[r²SCAN] rock salt potassium iodide, pressurized to 1.5 GPa: electron effective mass m* = 0.33 m₀ [experiment: KI (Fm-3m) at ambient pressure: electron mass = 0.536 m_e (polaron mass, low temperature, cyclotron resonance)]
[TPSS] InAu7O4 in C2/m, #12, ε_biax = +1% in the (100) plane (remark: doubtful): electron effective mass m* = 0.78 m₀
[GLLB-SC] Sc3Y2Al3N8 in Cm: electron effective mass m* = 0.56 m₀
[PBEsol] Ge3Zr2TiO9 in Amm2 (remark: doubtful): electron effective mass m* = 0.63 m₀
[r²SCAN] InZnSiN3 in Cc, -1.2% biaxial strain in the (001) plane: electron effective mass m* = 0.25 m₀
[PBEsol] Li2TaNbO6 in R3, #146 (remark: doubtful): electron effective mass m* = 1.20 m₀
[PBE] KO3Br in R3m, #160, (0001) biaxial strain, ε∥ = -3%, ε⊥ = 0: electron effective mass m* = 0.80 m₀
[TPSS] Mg3Cd4HgSe8 in Pm, #6, ε_biax = +2% in the (010) plane: electron effective mass m* = 0.12 m₀
[LAK] ScPb2BiO6 in P4/mmm, #123: electron effective mass m* = 0.32 m₀
[r²SCAN] Li2TiWO6 in P4/m, #83: electron effective mass m* = 0.51 m₀
[PBEsol] Al4PSbAs2 in I-4, #82, (110) biaxial strain, ε∥ = +2.4%, ε⊥ = 0 (remark: doubtful): electron effective mass m* = 0.17 m₀
[GLLB-SC] Cd3Zn3STe5 in Cm, #8, ε_biax = -1% in the (001) plane: electron effective mass m* = 0.12 m₀